First-principles data

PBE gives NaLaZr2O6 [P4/mmm, #123] (remark: doubtful) a hole effective mass (harmonic mean over directions) of 1.723 mₑ.
PBEsol predicts that hexagonal diamond Si [P63/mmc] (+1% biaxial strain in the (10-10) plane, other dimensions held) (remark: doubtful: the gap is so narrow that the bands may be inverted) has a hole effective mass (harmonic mean over directions) of 0.258 mₑ. Measurements on unstrained Si (phase not stated) find a hole mass of 0.16 m_e (smallest effective mass).
r2SCAN gives YScAlN3 [C2/m, #12] a hole effective mass (harmonic mean over directions) of 0.424 mₑ.
rev-vdW-DF2 predicts that WMo3Te8 [Pmm2, #25] (+0.8% biaxial strain parallel to (010)) has a hole effective mass (harmonic mean over directions) of 1.401 mₑ, a strain energy per atom of 1.421 meV atom⁻¹ and an average in-plane stress (tensile positive) of 1.173 GPa.
r2SCAN gives Sc2GaAlO6 [Cm] (on the lattice of In2GaAlO6) (remark: doubtful) a hole effective mass (harmonic mean over directions) of 2.455 mₑ.
PBEsol predicts that ScAl3O6 [Pm, #6] (in the unit cell of GaAl3O6) (remark: doubtful) has a hole effective mass (harmonic mean over directions) of 2.218 mₑ.
PBEsol gives Mg2SnSiN4 [I-4, #82] (-1.5% biaxial strain parallel to (100)) (remark: doubtful) a hole effective mass (harmonic mean over directions) of 1.013 mₑ.
PBEsol gives natisite-type lithium titanosilicate (+0.75% biaxial strain parallel to (001)) a hole effective mass (harmonic mean over directions) of 1.482 mₑ, a strain energy per atom of 0.647 meV atom⁻¹ and an average in-plane stress (tensile positive) of 1.502 GPa.
PBEsol gives wurtzite AlN [P63mc] (+1% biaxial strain in the (10-10) plane) a hole effective mass (harmonic mean over directions) of 0.696 mₑ.
PBE predicts that HfSnSi2O8 [I-4m2] has a hole effective mass (harmonic mean over directions) of 2.398 mₑ.
r2SCAN predicts that Ba4Hf3ZrS12 [P-1] (-3% uniaxial strain along [001], other dimensions held) has a hole effective mass (harmonic mean over directions) of 0.406 mₑ, a strain energy per atom of 11.36 meV atom⁻¹ and an applied uniaxial stress (σ > 0 for tension) of -4.992 GPa.
GFN1-xTB (tight binding) predicts that a 2D form of ZrPtS2Se2 (uniaxial Δa/a_0 = +3%, with a the shortest lattice vector) has a hole effective mass (harmonic mean over directions) of 1.371 mₑ, a strain energy per atom of 5.299 meV atom⁻¹ and a 2D uniaxial stress σ (positive in tension) of 1.504 N/m.
PBE predicts that Hf2TiSiO8 [I-4m2, #119] (+1.2% shear, axes [110] and [001]) has a hole effective mass (harmonic mean over directions) of 4.294 mₑ.
PBE predicts that InGaAlP3 [Cm, #8] (uniaxial [010] strain of -4.5%, laterally clamped) has a hole effective mass (harmonic mean over directions) of 0.265 mₑ, a strain energy per atom of 20.94 meV atom⁻¹ and an applied uniaxial stress (σ > 0 for tension) of -6.762 GPa.
PBE predicts that NaBiO2 [R-3m, #166] (+4.5% biaxial (10-10) strain at constant perpendicular cell length) has a hole effective mass (harmonic mean over directions) of 2.207 mₑ, a strain energy per atom of 26.43 meV atom⁻¹ and an average in-plane stress (tensile positive) of 5.729 GPa.
PBE predicts that Zn2SnGeO6 [C2/m, #12] (-1% axial strain in the [001] direction) (remark: doubtful) has a hole effective mass (harmonic mean over directions) of 1.473 mₑ.
RPBE gives Ge5Si9 [R3m, #160] a hole effective mass (harmonic mean over directions) of 0.183 mₑ.
LDA gives Al2NP [P-6m2, #187] a hole effective mass (harmonic mean over directions) of 1.162 mₑ.
LDA predicts that GaAlN2 [P3m1, #156] (-1% axial strain in the [0001] direction) has a hole effective mass (harmonic mean over directions) of 0.702 mₑ, a strain energy per atom of 1.198 meV atom⁻¹ and an applied uniaxial stress (σ > 0 for tension) of -3.589 GPa.
r2SCAN+D3(BJ) predicts that ZrSiC2 [P63mc, #186] (-2.25% axial strain in the [0001] direction) has a hole effective mass (harmonic mean over directions) of 0.772 mₑ, a strain energy per atom of 6.866 meV atom⁻¹ and an applied uniaxial stress (σ > 0 for tension) of -7.348 GPa.
r2SCAN predicts that hafnium zirconate [P-4m2, #115] (uniaxial [001] strain of +3%, laterally clamped) has a hole effective mass (harmonic mean over directions) of 1.361 mₑ.
PBE predicts that Ge2HfSnO6 [P4/mmm] (remark: doubtful) has a hole effective mass (harmonic mean over directions) of 1.618 mₑ.
revPBE gives Rb2Mg8YLuSb8 [C2/m] a hole effective mass (harmonic mean over directions) of 0.193 mₑ.
PBE gives CdMn2ZnTe4 [R3m] (+0.8% uniaxial strain along [11-20]) (remark: doubtful: the gap is so narrow that the bands may be inverted) a hole effective mass (harmonic mean over directions) of 0.169 mₑ.